According to DFT (LDA), Ge2Ti2V (space group P4/mbm) has a density of electronic states g(E) within roughly 0.4 eV on either side of the Fermi level of 0.695 states/eV per atom.